First-principles data

At the HSE06 level, the (11-20) ZnCo3 surface [P-6m2, #187] (5.0 Å thick film) (remark: doubtful: it includes the strain energy of another functional's geometry) shows an E_surf of 1.4 J m⁻². According to PBEsol, the (100) Ga2BAs3 surface [I-4m2, #119] (3.8 Å thick film) has an E_surf of 0.6 J m⁻². At the HISS level, the (100) Co3Fe5 surface [I4/mmm, #139] (9.9 Å thick film) (remark: doubtful: it includes the strain energy of another functional's geometry) shows an E_surf of 2.2 J m⁻². At the PBEsol level, the (010) surface of Mg2Zn3SSe4 [Imm2] (8.1 Å film) shows an E_surf of 0.5 J m⁻². According to HSE06, the (110) AgPd2Sb surface [Fm-3m, #225] (4.6 Å thick film) (remark: doubtful: it includes the strain energy of another functional's geometry) has an E_surf of 0.7 J m⁻². According to HISS, the (110) Zn2Ca3Sr surface [P4mm, #99] (10.5 Å thick film) (remark: doubtful: it includes the strain energy of another functional's geometry) has an E_surf of 0.5 J m⁻². According to r2SCAN+SOC, the (101) PtRh4Ti5 surface [P4/mmm, #123] (5.7 Å thick film) (remark: doubtful: it includes the strain energy of another functional's geometry) has an E_surf of 2.3 J m⁻². At the r2SCAN+D3(BJ)-ATM level, the (110) AgPdSc2 surface [P4/mmm, #123] (11.7 Å thick film) shows an E_surf of 1.4 J m⁻². According to r²SCAN, the (110) IrRuSc2 surface [Fm-3m, #225] (6.7 Å thick film) has an E_surf of 2.3 J m⁻². According to HSE06, the (001) surface of Au5Ag6Ga [Immm] (6.0 Å film) (remark: doubtful: it includes the strain energy of another functional's geometry) has an E_surf of 0.9 J m⁻². At the HISS level, the (10-10) Al3MnY3Ge2 surface [P-62m, #189] (11.9 Å thick film) (remark: not the ground state; doubtful: it includes the strain energy of another functional's geometry) shows an E_surf of 1.3 J m⁻². According to SevenNet-l3i5 (machine-learned potential), the (110) ZrCs2Cl6 surface [Fm-3m, #225] (14.6 Å thick film) has an E_surf of 0.1 J m⁻². According to MACE-MPA-0 (machine-learned potential), the (001) Cr surface [Pm-3n, #223] (6.2 Å thick film) has an E_surf of 3.1 J m⁻². When Cr (bcc, Im-3m) is measured, the mean surface energy is 2.2 J/m². At the HISS level, the (010) RuUB4 surface [Cmmm, #65] (4.7 Å thick film) (remark: doubtful: it includes the strain energy of another functional's geometry) shows an E_surf of 3.2 J m⁻². At the HSEsol level, the (10-10) AlGa2Zr6 surface [P-62m, #189] (13.0 Å thick film) (remark: doubtful: it includes the strain energy of another functional's geometry) shows an E_surf of 2.1 J m⁻². According to HSE06, the (010) NiPdTe surface [Pnma, #62] (3.7 Å thick film) (remark: doubtful: it includes the strain energy of another functional's geometry) has an E_surf of 0.7 J m⁻². According to r2SCAN+SOC, the (010) Sn3Au3Ca surface [P21/m, #11] (7.0 Å thick film) (remark: doubtful: it includes the strain energy of another functional's geometry) has an E_surf of 0.5 J m⁻². According to r²SCAN, the (110) NiCoZrHf surface [Amm2, #38] (3.8 Å thick film) has an E_surf of 2.0 J m⁻². According to PET-OMAD-S (machine-learned potential), the (010) surface of Pb5S2SeTe2 [C2/m] (8.7 Å film) has an E_surf of 0.3 J m⁻². At the r²SCAN level, the (010) In4PAs3 surface [Cm, #8] (8.5 Å thick film) shows an E_surf of 0.6 J m⁻². According to PBEsol, the (001) BiYO4 surface [P2/c, #13] (10.9 Å thick film) has an E_surf of 1.1 J m⁻². According to PET-OMAD-S (machine-learned potential), the (100) surface of LaRhPdP2 [P4/nmm] (6.3 Å film) has an E_surf of 1.1 J m⁻². According to r2SCAN+D3(BJ), the (010) PdTiSi surface [Pnma, #62] (3.7 Å thick film) has an E_surf of 2.4 J m⁻². According to mBEEF, the (010) surface of Ga3Al2P5 [Imm2] (9.6 Å film) (remark: doubtful: it includes the strain energy of another functional's geometry) has an E_surf of 0.8 J m⁻².